DFT results

Formula & Space group & Case & Method & Remark & Result \\
\hline
Ti at the Σ13 (431)[-111] symmetric tilt grain boundary in bcc Mo & - & one solute atom per 1.01 nm² & r²SCAN & only its sign was checked against measurements & Rice-Wang strengthening energy per solute atom (positive = strengthening, negative = embrittling), solute in its most stable site on either fracture surface -0.07 eV; ΔW_sep (solute at its lowest-energy fracture-surface site) -0.01 J m⁻² \\
an isolated pair of neutral F and Co atoms & - & lowest electronic state found, head-on collision, by centre-of-mass energy & scalar-relativistic LDA & not checked against measurements & distance of closest approach at 1 eV 1.240 Å; distance of closest approach at 3 eV 1.203 Å; distance of closest approach at 10 eV 1.111 Å; distance of closest approach at 30 eV 0.968 Å; distance of closest approach at 100 eV 0.756 Å; distance of closest approach at 300 eV 0.565 Å \\
non-crystalline SiO₂ with 4.1 surface OH groups per square nanometer & - & MoO2Br2 adsorbed on a full inhibitor layer of (dimethylamino)trimethylsilane (bound by SiMe3(NMe2) + H* → SiC3H9* + C2H7N; 2.8 per nm²), less one molecule per cell,, 1.45 nm² surface unit cell & optB88-vdW//r2SCAN+rVV10 & not checked against measurements; one patch of a glass that a learned potential made; the slab has a lower form & molecular adsorption energy, E(surface + molecule) − E(surface) − E(molecule) -0.69 eV \\
Σ13 (431)[-111] symmetric tilt grain boundary in CsCl-type IrAl & - & - & r²SCAN & not checked against measurements & excess energy of the grain boundary per unit area 1.384 J m⁻²; Vxs/A 0.38 Å \\
isolated slab with 5 metal-atom layers built from bulk ferroelectric Pca21 Hf₀.₅Zr₀.₅O₂ in the (111) orientation & - & polar direction c, Hf/Zr/Hf/Zr plane sequence, each surface loses 4 O and gains as many NH per 45 Å² cell & one-shot HSE06 on r2SCAN+rVV10 orbitals and geometries & not checked against measurements; sensitive to the arrangement of H; the k-mesh can miss a band edge & ionization energy I at the face with positive polarization charge 4.20 eV; IP (P⁻ surface) 5.92 eV; EA of the positively polarized surface 0.85 eV; Eea (negatively polarised face) 2.56 eV; theoretical VBM–CBM gap (counting any surface states) 3.35 eV \\
CH₂CH* → C₂H₂* + H* on the Sc/Si-terminated ScSi(010) surface (lattice constants c < a < b) & - & - & r2SCAN+rVV10//rev-vdW-DF2 & not checked against measurements; the program warned about an electronic state & ΔrE for separately adsorbed species 0.13 eV \\
B2 RhAl & Pm-3m & (001) top surface, current along [100], single crystal with fully diffuse surfaces & r2SCAN + a Boltzmann size-effect model & not checked against measurements; its bulk resistivity comes from a calculation that missed its lab check & resistivity of a 5 nm wide square wire at 295 K 54.8 μΩ-cm; resistivity of a 10 nm wide square wire at 295 K 30.1 μΩ-cm; resistivity of a 20 nm wide square wire at 295 K 17.4 μΩ-cm \\
gas-phase reaction Hf(NMe2)3(OEt) → HfH(NMe2)3 + MeCHO & - & - & ωB97M-V//PBE0-D3(BJ) & not checked against measurements; the saddle lies below the separated products; a lower saddle may have been missed & enthalpy of activation at 298 K (one step) 202.2 kJ/mol; activation Gibbs energy ΔG‡ at 298 K and 1 bar for a single step 208 kJ/mol; activation Gibbs energy ΔG‡ at 500 K and 1 bar for a single step 211 kJ/mol; activation Gibbs energy ΔG‡ at 700 K and 1 bar for a single step 213 kJ/mol \\